- Cs2CdI2Cl2 (space group I4/mmm): r2SCAN+rVV10 (remark: with a line 88% as strong at 109 cm⁻¹) frequency of the strongest infrared line 188 cm⁻¹